{"formula": "LaNiSiN", "sg": "P4/nmm, #129", "case": "V_Ni[0], 32 atoms per supercell, pure elements as reference", "xc": "DFT-HSE06", "remark": "doubtful: it includes the strain energy of another functional's geometry", "formation energy [eV]": 2.14}
{"formula": "WNi8", "sg": "I4/mmm, #139", "xc": "PET-OMat-S (machine-learned potential)", "remark": "without LO-TO splitting", "highest Γ-point phonon frequency [1/cm]": 287}
{"formula": "wurtzite ZnS", "sg": "P63mc", "case": "Pt substituting for Zn, 1 in 18", "xc": "DFT-PBEsol", "total magnetization of the cell [Bohr magnetons]": 2, "largest atomic spin magnetic moment [Bohr magnetons]": 0.764}
{"formula": "Rb2NaMnO4", "sg": "P21/m, #11", "case": "S_O (site 1 of 3), substitution level 1/16", "xc": "DFT-r2SCAN", "total magnetization of the cell [Bohr magnetons]": 8, "largest atomic spin magnetic moment [Bohr magnetons]": 1.549}
{"formula": "Ga3NP2", "sg": "I-4m2, #119", "xc": "DFT-HSE06", "theoretical largest energy gap near the Fermi level [eV]": 1.090, "theoretical ε(lowest unoccupied) − ε(highest occupied) [eV]": 1.090}
{"formula": "InSnSe3", "sg": "P-31m", "case": "sheet, 1 layer", "xc": "r2SCAN+rVV10", "valence band maximum below the vacuum level [eV]": 5.96}
{"formula": "LiCl(1 1 0) surface", "sg": "P42/mnm, #136", "case": "11.6 Å thick film", "xc": "DFT-HSE06", "theoretical direct band gap [eV]": 5.222, "lab value": "bulk LiCl (rock salt, Fm-3m): band gap 9.4 eV (mostly low-temperature values)"}
{"formula": "Zr2CoGe(1 1 0) surface", "sg": "P21/m, #11", "case": "9.0 Å thick film", "xc": "WC", "remark": "doubtful: it includes the strain energy of another functional's geometry", "surface energy γ [J m-2]": 2.29}
{"formula": "Ta3Nb4", "sg": "I4/mmm, #139", "case": "W_Ta (site 1 of 2), substitution level 1/15", "xc": "DFT-r2SCAN", "lattice parameter along the a axis [Å]": 3.300, "c-axis lattice parameter [Å]": 23.09, "⟨d⟩ from the doped site to its 8 NNs [Å]": 2.815, "change in average atomic volume [%]": -0.411}
{"formula": "KAuCl2(1 0 0) surface", "sg": "C2/m, #12", "case": "12.2 Å thick film", "xc": "DFT-PBEsol", "valence band maximum below the vacuum level [eV]": 6.29}
{"formula": "NiTi2O5", "sg": "Cmcm, #63", "xc": "DFT-HSE06", "magnetization M [μ_B/atom]": 0.25}
{"formula": "Ti3Se2", "sg": "I4/mmm, #139", "case": "free-standing 2D crystal, thickness 1 layer", "xc": "DFT (LDA)", "vacuum work function [eV]": 4.50}
{"formula": "Au6MgCu7", "sg": "Amm2, #38", "xc": "optB88-vdW", "remark": "doubtful: it includes the strain energy of another functional's geometry", "mixing energy relative to Au3Mg4 and Au3Cu4 in the I4/mmm structure [meV atom⁻¹]": -4.498}
{"formula": "Hf3NbCN2(1 0 0) surface", "sg": "I4mm, #107", "case": "9.0 Å thick film", "xc": "DFT-r2SCAN", "electronic density of states near the Fermi level (within about 0.2 eV) [states/eV per atom]": 0.484}
{"formula": "CsKNiCl5", "sg": "Imm2, #44", "xc": "r2SCAN+rVV10", "harmonic average of the effective mass of holes over crystal directions [m_0]": 1.592, "largest atomic spin magnetic moment [Bohr magnetons]": 0.851}
{"formula": "Ag2GeTe3", "sg": "Cmc21, #36", "xc": "DFT-r2SCAN", "V/N [Å³/atom]": 31.4}
{"formula": "LuAu4", "sg": "I4/m", "case": "(110) surface, 14.1 Å film", "xc": "PET-MAD-S 1.6 (machine-learned potential)", "surface energy γ [J m-2]": 1.15}
{"formula": "Mg5Ta4", "sg": "I4/mmm", "xc": "DFT-PBEsol", "V/N [Å³/atom]": 19.4}
{"formula": "ordered Ge0.4Si0.6", "sg": "C2/c, #15", "xc": "HSEsol", "theoretical direct band gap [eV]": 1.791}
{"formula": "IrCo4(1 0 0) surface", "sg": "I4/m, #87", "case": "8.4 Å thick film", "xc": "PBEsol+DMFT", "maximum dynamically screened moment of a d shell in the paramagnetic state [Bohr magnetons]": 1.376, "largest equal-time local magnetic moment of any d shell [Bohr magnetons]": 1.817, "quasiparticle mass enhancement": 2.716}
{"formula": "ordered Sc3AsSe0.5S0.5", "sg": "Pm, #6", "xc": "DFT-PBEsol", "formation enthalpy [eV/atom]": -1.32}
{"formula": "ScTa8", "sg": "I4/mmm, #139", "xc": "DFT-HSE06", "theoretical bandgap energy [eV]": 0.00}
{"formula": "Ti3WSi8", "sg": "C222, #21", "case": "Ge_Si (next to 9 Si, 4 Ti and 1 W), substitution level 1/16", "xc": "DFT-PBEsol", "substitution energy E_sub [eV]": 0.45}
{"formula": "AgCu3Al2", "sg": "P3m1, #156", "case": "V_Ag[0], 54 atoms per supercell, pure elements as reference", "xc": "r2SCAN+SOC", "remark": "doubtful: it includes the strain energy of another functional's geometry", "formation energy [eV]": 0.48}